{"compound": "a shorted capacitor of wurtzite Al0.67Sc0.33N (0001) between Ru(0001) electrodes", "system": "8 cation planes thick, ordered alloy with zigzag chains of the rarer cation, hcp Ru strained to fit the film, abrupt single-domain model, with 1/3 N removed for each outermost cation at its top interface, polarized toward the top interface", "method": "LDA on r2SCAN+rVV10 geometries", "remark": "not checked against measurements; includes any change in the interface's reconstruction", "energy change from the stoichiometric interface (relative to N2 at 0 K, uncorrected) [eV per N removed]": 2.91}